Simulation summary

Ca3Tl5 [Cmcm]; DFT (r2SCAN); interband ε2 at 3 eV 6.4; interband ε2 at 5 eV 4.4
Co2PdPtGe2 [P4mm]; DFT (r2SCAN); worst-axis ρ0λ 51.8 ×10⁻¹⁶ Ω m²
cubic SnInAu [F-43m]; DFT (r2SCAN); average Au Bader charge -1.04 e; average In Bader charge 0.60 e; average Sn Bader charge 0.44 e
ZrTiMoO6 [Pc]; r²SCAN+U shifted to the HSE06 gap; refractive index at 589 nm for light polarized almost perpendicular to the bc plane 2.29; refractive index at 589 nm for light polarized along b 2.35; refractive index at 589 nm at 10° to the c axis 2.57
triclinic As2Se2S [P-1]; r²SCAN+rVV10; modulus of elasticity in shear 9.1 GPa; Young modulus 23.6 GPa; Poisson ratio (ν) 0.30; ρ 4.26 g cm⁻³; B 14.0 GPa; A^U 15
Cu2NiSnO4 [P2/m]; r²SCAN+U; modulus of elasticity in shear 50.2 GPa; Young modulus 135 GPa; Poisson ratio (ν) 0.35; ρ 6.29 g cm⁻³; B 138 GPa; A^U 2.4
CeGa2Al2 [I4/mmm]; DFT (r2SCAN); average imaginary part of the interband relative permittivity (800–2500 nm) 38
La6Bi3Te2Se [C2/m]; r²SCAN+rVV10; formation energy from the elements -1.65 eV atom⁻¹